Cs4CdGa12Bi6P4 (I-43m)
functional: r²SCAN
modulus of rigidity: 35 GPa
elastic modulus: 84 GPa

Sc$_{3}$C$_{4}$ (scandium carbide) (P4/mmm)
functional: r²SCAN
calculated density: 3.60 g/cc
formation energy ΔE$_{cp}$ relative to the most competing phases: -3 meV per atom
cohesive energy of the solid: 6.63 eV/atom
D(E$_{F}$): 0.27 per eV per atom

Zr$_{2}$Te (zirconium telluride) (Pnma)
functional: r²SCAN
E$_{f}$: -0.74 eV/atom

ordered Mg$_{2}$Cd$_{0.5}$Zn$_{0.5}$Sb$_{0.5}$As$_{1.5}$ (P3m1)
functional: r²SCAN
volume: 21.9 Å³/atom

tin sesquiselenide (R$\bar{3}$)
functional: r²SCAN
calculated density: 5.51 g/cc
formation energy ΔE$_{cp}$ relative to the most competing phases: 106 meV per atom
cohesive energy of the solid: 3.15 eV/atom

RaAu2SnS4 (I222)
functional: r²SCAN
volume: 27.7 Å³/atom

RhGa$_{6}$ intermetallic (Ccce)
functional: r²SCAN
E$_{f}$: -0.23 eV/atom

Y$_{3}$AlC$_{3}$ (yttrium aluminum carbide) (Pnma)
functional: r²SCAN
calculated density: 4.99 g/cc
formation energy ΔE$_{cp}$ relative to the most competing phases: 98 meV per atom
cohesive energy of the solid: 5.96 eV/atom

NiCu$_{3}$ intermetallic (Pm$\bar{3}$m)
functional: r²SCAN
modulus of rigidity: 59 GPa
elastic modulus: 159 GPa

Zr4O5N2 (Fmm2), (021) surface
functional: r²SCAN
surface energy σ: 1.17 J/m2

Na3PrN (P4/nmm)
functional: r²SCAN
remark: 4f levels left out
theoretical energy gap: 0.00 eV

ottemannite ditin trisulfide, (1 0 3) surface plane
functional: r2SCAN+rVV10
surface energy σ: 0.28 J/m2

pseudobrookite-type TiSc$_{2}$O$_{5}$
functional: r2SCAN, of the electrons alone, at long wavelengths
birefringence: 0.064
refractive index: 2.107

CsSr$_{2}$I$_{5}$ (cesium strontium iodide) (Cmcm)
functional: HSE06
theoretical energy gap: 4.99 eV

CsAsP2O7 (C2, No. 5)
functional: HSE06, on the structure from r2SCAN
ε$_{∞}$ (HSE06): 2.50

CsCu3Se3 (P63/mcm), (20-23) surface
functional: r2SCAN+rVV10
surface energy σ: 0.20 J/m2

zircon-type scandium orthovanadate, temperature: 300, mass of: Sc, mass: 138.9
functional: Boltzmann equation in the hybrid HSE06, with Sc's mass set to 138.9
relative coherence contribution to the lattice thermal conductivity at room temperature (BTE, HSE06, mass of one element modified): 19.82 %
Γ$_{4ph}$/Γ$_{total}$ of heat-carrying modes (300 K, BTE, HSE06, modified mass for one element): 15.2 %
κ$_{L}$-weighted median phonon MFP at room temperature (HSE06 BTE, one element's atomic mass modified): 2.5 nm
κ$_{lat}$(300 K) along the a axis from the BTE with HSE06 force constants and mass substitution on one element: 2.64 W m⁻¹ K⁻¹
κ$_{L}$ along b at room temperature (BTE, HSE06, one element's mass modified): 2.64 W m⁻¹ K⁻¹
lattice thermal conductivity along the c axis at room temperature (BTE, HSE06) with the atomic mass of one element altered: 2.71 W m⁻¹ K⁻¹

TiV2C3 (C2/m), spin-orbit: if heavy
functional: r2SCAN with the coupling to phonons
electronic heat capacity coefficient calculated with r2SCAN, after any correction for spin-orbit interaction: 10.96 mJ/(mol K²)

Ta2Zn3Al14Si (P4/mmm)
functional: r²SCAN
magnetic moment: 0.00 Bohr magnetons per atom

lead molybdenum oxide (P2$_{1}$/c)
functional: r²SCAN
compression modulus: 37 GPa
experiment: PbMoO4 (scheelite type, I41/a): bulk modulus 64 GPa (high-pressure unit-cell compression)

AcTa$_{2}$O$_{6}$ (actinium tantalum oxide) (P4/mmm), (0 0 1) surface plane
functional: r2SCAN+rVV10
surface energy σ: 1.45 J/m2

Fe$_{2}$BaOS$_{2}$ (Pmmn)
functional: r²SCAN
theoretical energy gap: 0.56 eV

Bi$_{2}$GeTe$_{4}$ (R$\bar{3}$m), temperature: 600, bands: hse06, carriers: holes, doping: 19
functional: phonons at Γ and the response to a field (r2SCAN+rVV10)
zero-frequency dielectric constant ε(0) given to AMSET: 419.4
effective polar optical phonon energy: 16 meV

Nb$_{7}$Ti$_{4}$Zr$_{7}$TlCs$_{4}$O$_{42}$ (P1)
functional: HSE06
theoretical minimum direct band gap: 4.90 eV
theoretical band gap including spin-orbit coupling: 4.86 eV
calculated density: 4.26 g/cc
formation energy ΔE$_{cp}$ relative to the most competing phases: 42 meV per atom

Ir$_{3}$AlGe$_{3}$ (iridium aluminum germanide) (P4$_{1}$2$_{1}$2), (1 0 2) surface plane
functional: r²SCAN
remark: may be polar
surface energy σ: 1.71 J/m2

KZnAs (potassium zinc arsenide) (P6$_{3}$/mmc)
functional: HSE06
theoretical energy gap: 1.08 eV

Mn$_{2}$VO$_{6}$ (manganese vanadium oxide) (P4$_{2}$/mnm)
functional: r2SCAN+U with the gap of HSE06, with independent particles
imaginary refractive index k of the film at 365 nm: 0.67
365 nm refractive index (RI) of the film: 3.20

HfRuTe (hafnium ruthenium telluride) (F$\bar{4}$3m)
functional: Meep, on r2SCAN with the gap of HSE06
ER of the wire-grid polarizer (WGP) at 365 nm: 48.9 dB
transmission of the wire grid at 365 nm: 51 %

DyNi3Al9 (R32), (0001) surface, another cut, no spin
functional: r²SCAN
surface energy σ: 1.79 J/m2

calciborite (CaB2O4) (Pccn)
functional: r²SCAN
compression modulus: 119 GPa

ZrTcGe (zirconium technetium germanide) (P$\bar{6}$2m)
functional: PBEsol
volume: 16.3 Å³/atom

Mn3FeNi6 (C2/m)
functional: r²SCAN
compression modulus: 169 GPa